First-principles data

At the hybrid DFT (HSE06) level, a neutral native mercury interstitial (Hg(i)) in triclinic HgCd6MgTe8 (space group P1) (supercell size: 32 atoms, reference: pure elements) (remark: doubtful: it includes the strain energy of another functional's geometry) shows a defect formation energy of 1.41 eV. At the DFT (PBEsol) level, a neutral platinum vacancy defect (Vac(Pt)) (site 1 of 5) in tetragonal Pt14MoNb (space group P4/mmm) (supercell size: 32 atoms, reference: pure elements) shows a defect formation energy of 1.14 eV. According to MACE-MPA-0 (machine-learned potential), a neutral iron vacancy defect (Vac(Fe)) in tetragonal FeGdSi (space group P4/nmm) (supercell size: 24 atoms, reference: pure elements) has a defect formation energy of 1.15 eV. According to vdW-DF-C09, neutral germanium on the nickel site (Ge(Ni)) (site 2 of 3) in tetragonal SnNi4Y2Ge3 (space group P-4m2) (supercell size: 30 atoms, reference: pure elements) (remark: doubtful: it includes the strain energy of another functional's geometry) has a defect formation energy of 0.85 eV. At the r2SCAN+rVV10+SOC level, a neutral native selenium interstitial (Se(i)) in trigonal Sn2Ti2SSe7 (space group P3m1) (supercell size: 36 atoms, reference: pure elements) (remark: doubtful: it includes the strain energy of another functional's geometry) shows a defect formation energy of 1.68 eV. At the DFT-LDA level, a neutral selenium vacancy defect (Vac(Se)) (site 2 of 2) in monoclinic Sc2Se3 (space group C2/c) (30-atom host supercell, Se-rich regime) (remark: doubtful: it includes the strain energy of another functional's geometry) shows a defect formation energy of 3.68 eV. At the PET-OMat-S (machine-learned potential) level, a neutral Ca vacancy (13-fold site) in Ca2LaCu (space group P4mm) (32-atom cell, from the pure elements) shows a defect formation energy of 1.03 eV. According to HSE06+D3(BJ), a neutral Te-on-Ti antisite in Hf2TiTe6 (space group R-3) (36-atom cell, from the pure elements) (remark: doubtful: it includes the strain energy of another functional's geometry) has a defect formation energy of 2.83 eV. According to hybrid DFT (HSE06), a neutral Zr vacancy in MgZrCo (space group Cmcm) (36-atom cell, from the pure elements) (remark: doubtful: it includes the strain energy of another functional's geometry) has a defect formation energy of 0.21 eV. According to rev-vdW-DF2, neutral aluminum on the nickel site (Al(Ni)) in cubic Al12Ni (space group Im-3) (52-atom host supercell, Ni-rich regime) (remark: doubtful: it includes the strain energy of another functional's geometry) has a defect formation energy of 1.72 eV. According to SevenNet-0 (machine-learned potential), a neutral palladium vacancy defect (Vac(Pd)) (site 3 of 4) in trigonal Tl9Pd13 (space group P-3m1) (44-atom host supercell, Tl-rich regime) has a defect formation energy of 0.28 eV. At the rMS-RPBEl level, a neutral fluorine vacancy defect (Vac(F)) (site 2 of 5) in triclinic AgBaF5 (space group P-1) (supercell size: 28 atoms, reference: pure elements) (remark: doubtful: it includes the strain energy of another functional's geometry) shows a defect formation energy of 1.72 eV.